According to r2SCAN molecular dynamics, one impact of a neutral 50 eV Ar atom on Si(100)-(2×1):Cl with one Cl per dimer Si atom (incident along the normal, aimed at a point 0.1 Å from the highest atom, which is Cl, on a line that passes 0.10 Å from Cl 1.9 Å above the top and 0.67 Å from Si at the top, slab at 0 K) (remark: one trajectory, not a mean) has a final KE of the retained atoms (t = 530 fs) of 9.41 eV, a change in potential energy ΔU at the end of the trajectory, t = 530 fs of 19.29 eV and a cumulative energy removed by heat-bath damping at the end of the run (t = 530 fs) of 20.55 eV. At the r2SCAN molecular dynamics level, one impact of a neutral 56 eV Ar atom on graphite(0001) (incident along the normal, aimed at a point 0.1 Å from the middle of the widest gap between the top atoms, on a line that passes 1.32 Å from C at the top and 1.36 Å from C at the top, slab at 0 K) (remark: the total energy wasn't well conserved; the whole top sheet rose, which only so small a cell allows; one trajectory, not a mean) shows a final KE of the retained atoms (t = 702 fs) of 12.47 eV, a change in potential energy ΔU at the end of the trajectory, t = 702 fs of 18.69 eV and a cumulative energy removed by heat-bath damping at the end of the run (t = 702 fs) of 19.16 eV. At the r2SCAN molecular dynamics level, one impact of a neutral 4 eV Xe atom on bare Pt(111) (incident at 45° from the normal, on a line that passes 1.08 Å from Pt at the top and 1.87 Å from Pt at the top, slab at 0 K) (remark: one trajectory, not a mean) shows a final KE of the retained atoms (t = 461 fs) of 0.44 eV, a change in potential energy ΔU at the end of the trajectory, t = 461 fs of 0.71 eV and a cumulative energy removed by heat-bath damping at the end of the run (t = 461 fs) of 0.35 eV. According to r2SCAN molecular dynamics, one impact of a neutral 35 eV Ar atom on bare (111) face of Cu (incident along the normal, on a line that passes 0.71 Å from Cu at the top and 1.90 Å from Cu at the top, slab at 0 K) (remark: one trajectory, not a mean) has a final KE of the retained atoms (t = 178 fs) of 9.86 eV, a change in potential energy ΔU at the end of the trajectory, t = 178 fs of 13.06 eV and a cumulative energy removed by heat-bath damping at the end of the run (t = 178 fs) of 6.06 eV.